Compound; Symmetry; Case; Functional; Remark; A_iso(¹⁸³W) [MHz]
bixbyite indium oxide; #206; vacancy–tungsten complex (V(In)–W(In)), charge +1, spin 1/2, on the In site with 6 O at a mean 2.18 Å and the In site with 6 O at a mean 2.19 Å, about C1 symmetry, nucleus: W with 6 O at 1.78 to 2.15 Å, part of the defect, 5.44 Å from the atom with the most spin; DD-PBE0 on HSE06 geometries; "transition-metal guests' couplings missed their lab check; this charge is never the stable one; the PAW potential made test molecules' isotropic parts too large; the isotropic part lacks core polarization"; 0.00
cubic diamond (carbon); -; substitutional tungsten atom (W(C)), charge +1, spin 1/2, about D2d symmetry, nucleus: W with 12 C at 1.86 to 2.60 Å, part of the defect and with the most spin; HSE06 hybrid DFT; "transition-metal guests' couplings missed their lab check; much of the isotropic part may be the PAW potential's error; the PAW potential made test molecules' isotropic parts too large; the orbital term is left out, and may be large; the isotropic part lacks core polarization; in a test radical the isotropic part was over 25% off the all-electron value"; -80.6
InGaZnO4; P2/m; W on In's site next to interstitial F, Ga and Zn ordered in rows, charge +1, spin 1/2, on the In site with 6 O at a mean 2.19 Å, about Cs symmetry, nucleus: W with 6 O at 1.74 to 2.08 Å, part of the defect and with the most spin; PBEsol on HSE06 geometries; "transition-metal guests' couplings missed their lab check; sensitive to the k-mesh; much of the isotropic part may be the PAW potential's error; the PAW potential made test molecules' isotropic parts too large; the orbital term is left out, and may be large; the isotropic part lacks core polarization"; -45.0
HfZrO4; Pc; C on O's site next to W on Hf's site, polar orthorhombic phase, Hf and Zr in alternate (001) planes, charge +1, spin 1/2, on the O site with 2 Hf and 1 Zr at a mean 2.11 Å, about C1 symmetry, nucleus: W with 1 C at 1.85 Å and 6 O at 1.99 to 2.28 Å, part of the defect, 1.85 Å from the atom with the most spin; DD-PBE0 on HSE06 geometries; "transition-metal guests' couplings missed their lab check; this charge is never the stable one; much of the isotropic part may be the PAW potential's error; the PAW potential made test molecules' isotropic parts too large; the orbital term is left out, and may be large; the isotropic part lacks core polarization"; -50.9
monoclinic hafnium oxide; #14; tungsten–calcium complex (W(Hf)–Ca(Hf)), charge -1, spin 1/2, about C1 symmetry, nucleus: W with 7 O at 1.90 to 2.22 Å, part of the defect and with the most spin; HSE06 hybrid DFT; "transition-metal guests' couplings missed their lab check; much of the isotropic part may be the PAW potential's error; the PAW potential made test molecules' isotropic parts too large; the orbital term is left out, and may be large; the isotropic part lacks core polarization; in a test radical the isotropic part was over 25% off the all-electron value"; -177